{"compound": "Ta₂SrBa₃O₉", "space_group": "P3̄m1", "system": "substitutional H impurity at the O site (6-fold site), 1/27 substitution", "method": "DFT-LDA", "theoretical largest energy gap near the Fermi level [eV]": 3.368, "theoretical energy gap between occupied and unoccupied states [eV]": 0.000}
{"compound": "GaAl3As2SbP", "space_group": "Pm", "method": "GGA-PBEsol", "theoretical band gap [eV]": 0.62}
{"compound": "Al₄CuCo₃", "space_group": "P2/m", "system": "(1 1 0) surface, slab thickness = 4.6 Å", "method": "r²SCAN", "magnetization M [Bohr magnetons per atom]": 0.25}
{"compound": "ReTl₂Cl₆", "space_group": "Fm3̄m", "system": "substitutional Pb impurity at the Tl site, 1/8 substitution", "method": "SCAN+rVV10", "remark": "not the ground state; doubtful: it includes the strain energy of another functional's geometry", "energy of substitution [eV]": 1.14}
{"compound": "Zr₃GeO₈", "space_group": "I4̄2m", "system": "substitutional C impurity at the O site (4-fold site), 1/16 substitution", "method": "TASK", "total magnetic moment per cell [μ_B]": 2.001, "max. atomic spin moment ms [μ_B]": 0.836}
{"compound": "Zr₅GeSb₃", "space_group": "P6₃/mcm", "system": "substitutional Al impurity at the Ge site, 1/4 substitution", "method": "GGA-PBEsol", "energy of substitution [eV]": 0.81}
{"compound": "Pb₈S₄Se₃Te", "space_group": "P1̄", "system": "neutral Pb vacancy (site 2 of 4), 32-atom host supercell, chemical potentials taken from the elemental phases", "method": "r²SCAN+rVV10", "formation energy E_f [eV]": 2.47}
{"compound": "In₄PdIrBa₂", "space_group": "Amm2", "system": "(0 1 0) surface, slab thickness = 9.0 Å", "method": "PET-MAD-S 1.6 (machine-learned potential)", "E_surf [J m⁻²]": 0.88}
{"compound": "Nb₂Ti", "space_group": "I4/mmm", "system": "(1 0 0) surface, slab thickness = 11.4 Å", "method": "r²SCAN", "E_surf [J m⁻²]": 2.08}
{"compound": "InGaTe5", "space_group": "Cmc21", "method": "r²SCAN+D3(BJ)", "CBM effective mass [m0]": 0.25}
{"compound": "YF3", "space_group": "P-3c1", "system": "neutral F vacancy (next to 6 F and 3 Y), 24-atom cell", "method": "DFT-LDA", "total magnetic moment per cell [μ_B]": 1, "max. atomic spin moment ms [μ_B]": 0.093}
{"compound": "CrMo", "system": "(010) slab, parent-cubic {110} orientation, with a thickness of about 11 Å", "method": "GGA-PBEsol", "WF [eV]": 4.67}
{"compound": "Ni₇Mo", "space_group": "Fm3̄m", "system": "neutral Mo vacancy, cell size N_atoms = 32", "method": "optPBE-vdW", "D(E) averaged from about 0.4 eV below to about 0.4 eV above EF [states/eV per atom]": 1.474, "near-EF spin polarization [%]": -25.30, "total magnetic moment per cell [μ_B]": 8.238, "max. atomic spin moment ms [μ_B]": 0.649}
{"compound": "GaAlBN3", "space_group": "Cmc21", "system": "neutral B interstitial, 24-atom cell", "method": "r²SCAN", "total magnetic moment per cell [μ_B]": 1, "max. atomic spin moment ms [μ_B]": 0.122}
{"compound": "CoGa₇N₈", "space_group": "P4/mmm", "system": "dopants far apart", "method": "r²SCAN", "shortest Co···Co pair distance d_min [Å]": 4.213}
{"compound": "MoTiHf₄Si₄", "space_group": "P4/m", "method": "mBEEF", "atomic volume [A^3/atom]": 16.5}